First-principles data

cubic Cr3Ge (Pm-3m, No. 221) by PET-OMat-S (machine-learned potential) → ΔHf 0.1 eV per atom
orthorhombic Co5MgF12 (Cmmm, No. 65) by PBE+U → ΔHf -2.6 eV per atom
inverse spinel SnCd2O4 (Imma, No. 74) by PBE+D3(BJ) (remark: doubtful: it includes the strain energy of another functional's geometry) → ΔHf -1.2 eV per atom
rhombohedral Al2NP (R3m, No. 160) by DFT-LDA → ΔHf -0.8 eV per atom
CsLiSO (P3m1) by GGA-PBE → ΔHf -0.9 eV per atom
rhombohedral Sn2PdAgPt4 (R3m, No. 160) by PET-OMat-S (machine-learned potential) → ΔHf -0.2 eV per atom
Fe2CoNi (P4mm) by PET-OMat-S (machine-learned potential) → ΔHf 0.0 eV per atom
orthorhombic PdCo3 (Imm2, No. 44), ferromagnetic order by GGA-PBEsol → ΔHf 0.1 eV per atom
hexagonal NbPCl (P-6m2, No. 187) by PBE+D3(BJ) → ΔHf -0.6 eV per atom
monoclinic NiV7Na4O16 (Pm, No. 6) by PBE+U → ΔHf -2.3 eV per atom
tetragonal NiPtSi (I-4m2, No. 119) by MACE-MPA-0 (machine-learned potential) → ΔHf -0.6 eV per atom
NaAg2 (Fd-3m) by GGA-PBE → ΔHf -0.1 eV per atom
triclinic Fe2Rb2P2O9 (P-1, No. 2) by PBE+U → ΔHf -2.4 eV per atom
ZrV6Ge4Si2 (P6/mmm) by GGA-PBE → ΔHf -0.5 eV per atom
HfTa2C3 (Cmcm) by GGA-PBE (remark: doubtful: it includes the strain energy of another functional's geometry) → ΔHf -0.8 eV per atom
trigonal Al2Ru3Ti (P-3m1, No. 164) by GGA-PBE → ΔHf -0.7 eV per atom
rhombohedral AlGa4As5 (R3m, No. 160) by GGA-PBEsol (remark: doubtful: it includes the strain energy of another functional's geometry) → ΔHf -0.3 eV per atom
tetragonal MoGeSi (I4mm, No. 107) by r2SCAN+rVV10 (remark: doubtful: it includes the strain energy of another functional's geometry) → ΔHf -0.3 eV per atom
hexagonal HgAg2 (P6/mmm, No. 191) by MACE-MPA-0 (machine-learned potential) → ΔHf 0.1 eV per atom
Cs2InYBrCl5 (I4mm) by PET-OMat-S (machine-learned potential) → ΔHf -2.1 eV per atom
tetragonal SnHfCd2O6 (P4/m, No. 83) by MACE-MPA-0 (machine-learned potential) → ΔHf -2.0 eV per atom
monoclinic Zr2GeSi3 (C2, No. 5) by GGA-PBEsol → ΔHf -0.7 eV per atom
Hf2ZrTiO8 (Cmmm) by MACE-MPA-0 (machine-learned potential) → ΔHf -3.5 eV per atom
tetragonal MnLiAsO4 (I-4, No. 82) by GGA-PBEsol (remark: doubtful: it includes the strain energy of another functional's geometry) → ΔHf -1.5 eV per atom